Simulation summary

crystal  symmetry  case  method  remark  result
(100)-oriented ordered Pt$_{2}$Ge$_{0.5}$Si$_{0.5}$ surface  C2/m  6.6 Å thin film  r2SCAN+SOC  doubtful: it includes the strain energy of another functional's geometry  surface energy 1.26 J/m2
(100)-oriented Ag$_{2}$Si$_{2}$Sr surface  I4/mmm  8.8 Å thin film  r2SCAN+D3(BJ)  -  computed band gap 0.00 eV
CaAgCoAs2  I-4m2  (100) surface, 6.2 Å film  PW91  -  density of states within about 0.2 eV of the Fermi level 0.601 states/eV per atom
(11$\bar{2}$0)-oriented ordered CdSe$_{0.5}$Te$_{0.5}$ surface  R3m  9.1 Å thin film  PBE  -  mean distance to the nearest neighbour 2.683 Å; distance between the film's outermost nuclei 7.576 Å; shortest distance between two atoms 2.622 Å
(111)-oriented L12 FeNi$_{3}$ surface  -  6.0 Å thin film  PBE  doubtful  spin polarisation near the Fermi level -60.61 %
Si5CGe4  Imm2  (100) surface, 5.6 Å film  PBEsol  -  surface energy 1.07 J/m2
Bi$_{3}$SbSe$_{2}$Te$_{4}$  Cm  -  PET-MAD-S 1.6 (machine-learned potential)  -  energy of formation -0.29 eV/atom
ordered Si$_{1.75}$Ge$_{1.25}$N$_{4}$  P1  -  r2SCAN  -  computed widest gap near the Fermi level 4.094 eV; computed gap between filled and empty levels 4.094 eV